First-principles data

Compound & Symmetry & System & Method & Remark & Result \\
\hline
GaGe2Sb & I-42d & point defect C(i) & r2SCAN+rVV10 & - & binding energy of one added C atom -3.90 eV; volume that one added C atom takes up 17.4 Å³; change of the cell's net moment with one C atom added 0.00 μB \\
HfZr5N3 & Cmmm & interstitial C & r2SCAN & - & binding energy of one added C atom 1.14 eV; volume that one added C atom takes up 0.8 Å³; change of the cell's net moment with one C atom added 0.00 μB \\
HfGe & Pnma & point defect C(i) & r2SCAN & - & binding energy of one added C atom -2.05 eV; volume that one added C atom takes up 8.1 Å³; change of the cell's net moment with one C atom added 0.00 μB \\
Ti2S & Pnnm & interstitial C & r2SCAN & - & binding energy of one added C atom 1.70 eV; volume that one added C atom takes up 4.4 Å³; change of the cell's net moment with one C atom added 0.00 μB \\
Co3Pt5 & Cmmm & interstitial C & r2SCAN & - & binding energy of one added C atom -1.86 eV; volume that one added C atom takes up 4.9 Å³; change of the cell's net moment with one C atom added -1.25 μB \\
MoPd4 & R-3m & interstitial C & r2SCAN & - & binding energy of one added C atom -0.52 eV; volume that one added C atom takes up 8.1 Å³; change of the cell's net moment with one C atom added 0.00 μB \\
Zr6In2N & Fm-3m & point defect C(i) & r2SCAN & - & binding energy of one added C atom 2.81 eV; volume that one added C atom takes up 4.9 Å³; change of the cell's net moment with one C atom added -4.48 μB \\
Fe5AlSi4 & P4/mmm & point defect C(i) & r2SCAN & - & binding energy of one added C atom -2.47 eV; volume that one added C atom takes up 8.7 Å³; change of the cell's net moment with one C atom added 0.00 μB \\
FeB-type TiSi & Pnma & interstitial C & r2SCAN & - & binding energy of one added C atom -1.66 eV; volume that one added C atom takes up 4.7 Å³; change of the cell's net moment with one C atom added 0.00 μB \\
Hf2AlN MAX phase & P6_3/mmc & point defect C(i) & r2SCAN & - & binding energy of one added C atom -0.70 eV; volume that one added C atom takes up 5.7 Å³; change of the cell's net moment with one C atom added 0.00 μB \\
Pd4Zn & R-3m & point defect C(i) & r2SCAN & - & binding energy of one added C atom -0.22 eV; volume that one added C atom takes up 8.4 Å³; change of the cell's net moment with one C atom added 4.11 μB \\
La2Ir2Si & C2/c & point defect C(i) & r2SCAN & - & binding energy of one added C atom -0.28 eV; volume that one added C atom takes up 19.3 Å³; change of the cell's net moment with one C atom added 0.00 μB \\
TiV3C & Pnma & interstitial C & r2SCAN & - & binding energy of one added C atom 1.32 eV; volume that one added C atom takes up 4.8 Å³; change of the cell's net moment with one C atom added 0.00 μB \\
diniobium trioxide & C2/c & point defect C(i) & r2SCAN & with a doubt in its output & binding energy of one added C atom -4.17 eV \\
Zr3Zn3N & Fd-3m & point defect C(i) & r2SCAN & - & binding energy of one added C atom 1.58 eV; volume that one added C atom takes up 5.0 Å³; change of the cell's net moment with one C atom added 2.71 μB \\
Pt2Mo-type VNi2 & Immm & interstitial C & r2SCAN & - & binding energy of one added C atom -0.33 eV; volume that one added C atom takes up 7.3 Å³; change of the cell's net moment with one C atom added 0.00 μB \\